Hf₂SnB₃ (P-3m1, trigonal); r2SCAN meta-GGA; mean surface energy of the equilibrium morphology 0.96 J m⁻²; fractional area of the dominant set of symmetry-equivalent faces on the Wulff polyhedron 73 %; flatness of the equilibrium crystal shape 4.95; degree of elongation of the equilibrium particle shape 1; sphericity of the Wulff shape 0.62; formation energy at a particle size of 5 nm -0.657 eV per atom
TlPa₃O₈ (R-3m, rhombohedral); r2SCAN+rVV10; bulk modulus 89 GPa